Simulation summary

gaseous Ir(iPr-amd)(C2H4), name: (N,N'-diisopropylacetamidinato)(ethylene)iridium; ωB97X-D3(BJ); shortest Ir–N bond length (central atom to ligand) 1.998 angstrom; longest centre–ligand distance r_max(Ir–N) 2.093 angstrom; shortest Ir–C bond length (central atom to ligand) 2.067 angstrom; longest centre–ligand distance r_max(Ir–C) 2.080 angstrom; smallest C2H4-Ir-N angle 111 degrees; largest C2H4-Ir-N angle 174 degrees